First-principles data

Task: estimate the mBEEF result for rhombohedral AuBa₂N (space group R3m).
Answer: theoretical direct gap Eg,dir 1.142 eV

Q: What does DD-r2SCANH give for hexagonal AcCsSe₂ (space group P6₃/mmc)?
A: The theoretical direct gap Eg,dir is 4.268 eV.

Task: estimate the HISS result for trigonal Pb₂Se₂SnTe (space group P3̄m1) ((101̄0) in-plane biaxial strain of +1.5%).
Answer: theoretical direct gap Eg,dir 0.673 eV, strain energy per atom 3.593 meV atom⁻¹ and mean in-plane stress σ∥ (positive = tensile) 1.261 GPa

Task: estimate the HSE06 result for tetragonal Ba₄ISbTe₂ (space group I4/mmm).
Answer: theoretical direct gap Eg,dir 1.266 eV

Task: estimate the HSE06 result for orthorhombic Al₂As₃In (space group Imm2) ((001) in-plane biaxial strain of -2.4%).
Answer: theoretical direct gap Eg,dir 1.999 eV, strain energy per atom 10.01 meV atom⁻¹ and mean in-plane stress σ∥ (positive = tensile) -2.769 GPa

Task: estimate the HSE06 result for Rb2HOBr (space group P21/m) (+0.5% uniaxial strain along [001]).
Answer: theoretical direct gap Eg,dir 4.991 eV

Q: What does GFN1-xTB (tight binding) give for rhombohedral C₅PbSi₄ (space group R3m)?
A: The theoretical direct gap Eg,dir is 2.299 eV.

Q: What does RS-DDH give for tetragonal CsI₅In₄ (space group I4/m)?
A: The theoretical direct gap Eg,dir is 2.887 eV.

Q: What does HSE06 give for chalcopyrite GeSb₂Zn ((001) in-plane biaxial strain of -1.5%)?
A: The theoretical direct gap Eg,dir is 0.549 eV, the strain energy per atom is 3.655 meV atom⁻¹ and the mean in-plane stress σ∥ (positive = tensile) is -1.337 GPa.

Q: What does optB88-vdW give for hexagonal AuO₂Sc (space group P6₃/mmc) (biaxially strained by +1% in the (0001) plane, cell otherwise fixed)?
A: The theoretical direct gap Eg,dir is 2.057 eV.

Q: What does GW (G₀W₀@HSE06) give for monoclinic CaClO₂Sb (space group P2₁/m) ((001) in-plane biaxial strain of -1%)?
A: The theoretical direct gap Eg,dir is 5.895 eV.

Q: What does HSE06 give for rhombohedral Hg₅Mg₂S₇ (space group R3m)?
A: The theoretical direct gap Eg,dir is 0.996 eV.